First-principles data

crystal & system & functional & remark & ¹⁷O quadrupole coupling C_Q (eQV_zz/h) [MHz] \\
\hline
amorphous InGaZnO4 (cooled at 3 K/ps) & O atom (bonded to 2 In and 1 Ga; 3.75 Å from the defect) at an O vacancy (charge 0; the missing O was bonded to 1 In, 1 Ga and 2 Zn; nearest metals Ga at 1.7 Å, Zn at 1.7 Å, In at 2.6 Å, Zn at 2.8 Å and Ga at 3.7 Å) & LAK on r2SCAN geometries & such values missed their lab check; a learned potential made the glass; the sign means little, as η is near 1 & -2.74 \\